DFT results

Nb self-diffusion along the Σ3 (112)[1-10] symmetric tilt grain boundary in bcc Nb was studied in RPBE (remark: the same calculation in r2SCAN missed its lab check; may depend on the cell's width), where its activation energy in the easiest direction minus the bulk's equals -0.37 eV.
Sn diffusion along the coincident-site Cu(111)/Si3N4(0001) heterointerface (β-Si3N4) (near-coincidence 9:1 cell, rotated through 0°, Si3N4 layer under -0.3% and -0.3% in-plane strain) was studied in DFT-PBEsol (remark: the same calculation in r2SCAN missed its lab check; an idealized interface; may depend on the cell's width), where its activation energy in the easiest direction minus the bulk's equals -0.03 eV and its activation energy in the easiest direction minus the bulk's, plus the segregation energy equals -0.48 eV.